orthorhombic antiperovskite Ca3PN / DFT-PBE / calculated electronic band gap: 1.28 eV
Rb2LiScBr6 (Fm-3m) / DFT-HSE06 / calculated electronic band gap: 4.36 eV